[r2SCAN+rVV10] a-Si3N4 surface at coverages of 4.3 nm⁻² for NH2 and 4.3 nm⁻² for NH, etch step (*N)2SiF2 + HF(g) + H2O(g) → (*N)SiF3 + *NH + H2O(g) (HF breaking the Si-N back bond, with H2O as the proton's relay; once the site has reacted with 1 HF), site: Si, initial bonds: F 1.59 Å, F 1.61 Å, N 1.73 Å, N 1.75 Å, bond broken: 1.73 Å, cell area: 1.16 nm² (remark: one patch of a glass that a learned potential made; one site of one small amorphous model; the surface is metastable, as it has a lower form): zero-point energy correction to the barrier relative to the adsorbed reactant = -0.02 eV, zero-point vibrational energy (ZPVE) contribution to the transition state energy relative to isolated reactants = 0.17 eV, ΔE_ZPE (coadsorption of both molecules, before reaction) = 0.19 eV
[r2SCAN ΔSCF] InGaZnO4 in a low-density amorphous state at 4.75 g/cm³, In atom (neighbours O at 2.08, 2.15, 2.18, 2.27 and 2.34 Å; H at 1.88 Å; nearest metal Ga at 2.97 Å; 1.88 Å from the defect) at interstitial H (charge -1; as H on metal; nearest metals In at 1.9 Å, In at 2.1 Å, In at 2.8 Å, In at 2.8 Å and Zn at 2.9 Å) (remark: not checked against measurements; a learned potential made the glass; the structure isn't a minimum in HSE06; usually not the lowest form at this charge; without the cell's charged background, about 0.2 eV higher per unit of positive charge): In 3d core-level binding energy shift relative to the In average in the defect-free film = 0.03 eV